Computed values

bilayer van der Waals heterostructure of SnS2 on HfS2 with parallel AbC AbC stacking, sites lettered from the bottom, anions in capitals, strained to a common lattice
functional: rev-vdW-DF2
remark: not checked against measurements; sensitive to the choice of valence shells
perpendicular distance between facing atomic planes of neighbouring layers: 2.946 Å

La_Ti in the TiN(001)–m-HfO2(010)–TiN(001) capacitor stack, 1.0 Å from the electrode's outer plane at interface 1, at a site bonded to 5 N + 1 O, 9.4×10¹³ per cm²
functional: DFT (PBEsol)
remark: one site in one model
Bader charge on La: 1.86 e

amorphous 4:2:3 indium-gallium-zinc oxide, Zn atom (bonded to 4 O; to 5 O without the defect; 2.40 Å from the defect) at an O vacancy (charge 0; the missing O was bonded to 3 In and 1 Zn; nearest metals In at 1.7 Å, In at 2.1 Å, Zn at 2.4 Å, In at 2.7 Å and Zn at 3.1 Å)
functional: HSE06 on r²SCAN geometries
remark: such values missed their lab check; a learned potential made the glass; it may ionize in a larger cell
C_Q(⁶⁷Zn): 37.4 MHz

beta-Si3N4, defect pair of a boron-on-silicon substitution and a boron-on-silicon substitution, charge -1, spin 1/2, about Cs symmetry, nucleus: Si with 4 N at 1.73 to 1.76 Å, 3.28 Å from the atom with the most spin, mean of 4 alike
functional: r²SCAN on HSE06 geometries
remark: the isotropic part lacks core polarization
Si-29 contact hyperfine constant: 3.19 MHz
b(²⁹Si) (A∥ = a + 2b): -0.56 MHz

InGaZnO4 in the amorphous phase, Ga atom (neighbours O at 1.92, 1.95, 1.98, 2.00 and 2.03 Å; H at 1.83 Å; nearest metal Zn at 2.85 Å; 1.83 Å from the defect) at interstitial H (charge -1; as H on metal; nearest metals Ga at 1.8 Å, In at 1.9 Å, Ga at 2.7 Å, Zn at 3.0 Å and In at 3.1 Å)
functional: LAK ΔSCF on r²SCAN geometries
remark: not checked against measurements; a learned potential made the glass; usually not the lowest form at this charge; without the cell's charged background, about 0.2 eV higher per unit of positive charge
Ga 2p chemical shift in binding energy, referenced to the average of all Ga sites in the defect-free film: -0.42 eV

gaseous AlCl(OH)⁺, singlet, cation of: chloro(hydroxo)aluminium
functional: ωB97X-D3(BJ)
Hirshfeld charge q(Al): 1.08 e
Hirshfeld charge q(Cl): 0.01 e
total Hirshfeld charge on the hydroxido ligand: -0.09 e

monoclinic (P21/c) ZrO2 with Y on 3.12% of the cation sites, Ga on 3.12% of the cation sites and compensating vacancies on 1.56% of the O sites, stress-free, one quasi-random Zr30YGaO63 cell
functional: r²SCAN+rVV10
remark: not checked against measurements
energy relative to the polar orthorhombic Pca2_1 phase: -27.9 meV per formula unit

aqueous reaction H2O + [PH(O)2(OPH(O)(OH))]⁻ → PH(O)(OH)2 + [PH(O)2(OH)]⁻, undissociated molecules at 1 mol/L in pure water, no explicit solvent
functional: LC-ωPBE-D3(BJ)/SMD//B3LYP-D4
remark: checked against only a few measurements
ΔG of reaction (25 °C): 0.1 kJ/mol

otherwise H-covered Si(110), band of the Si-H stretch of SiH bonded to three Si (2 modes per cell) at the reacting site before the step SiH2CH3* → SiH* + CH4(g) (at two bonded surface atoms (Si-SiH2CH3 and Si-H)), 1.3 nm² cell
functional: r²SCAN+rVV10
d_avg of the bonds involved in the stretching mode: 1.494 Å
bond-parallel Cartesian force constant k_∥ between the two bonded atoms: 15.9 eV/Å²

free-standing hexagonal BN monolayer with one B atom replaced by N
functional: rev-vdW-DF2
remark: such values missed their lab check
trap level E_t − E_v (+/0): 0.51 eV
charge-state transition energy E(+1/0) on the absolute vacuum scale: -5.47 eV
trap level E_t − E_v (0/-): 4.74 eV
charge-state transition energy E(0/-1) on the absolute vacuum scale: -1.23 eV

zinc-blende InP (F-43m), vacancy of In, net spin 2 μB at charge -1 and 1 μB at charge -2
functional: hybrid DFT (HSE06)
remark: the same atoms are lower as another defect; the spin is unsure
trap level E_t − E_v (-/2-): 0.68 eV
trap depth E_c − E_t (-/2-): 0.67 eV

anatase TiO2 with 2 Al for Ti and 2 Cl for O in 8 formula units, lowest arrangement found, stress-free, space group P-1, the ideal anatase cell's axes a ≤ b
functional: DFT (PBEsol)
remark: the same calculation in PBEsol on the r2SCAN+rVV10 structure missed its lab check
optical dielectric constant along the a axis: 4.94
ε_∞ (E ∥ b): 4.79
ε_∞ along c: 3.83